With r²SCAN+rVV10, we obtain for triclinic C32H34N4O2 [#2] an electron density of states mass of 9.3 m_e, an effective density of conduction states at 300 K of 7.1e+20 per cm³, a distance to the next conduction band of its spin of 1.14 eV, a hole density of states mass of 12 m_e, an effective density of valence states at 300 K of 1.1e+21 per cm³ and a distance to the next valence band of its spin of 0.65 eV.
Calculations on tetragonal Ca2Zn3Ga4Al [#115] with DFT (r2SCAN) yield a states at the Fermi level of 0.29 per eV per atom.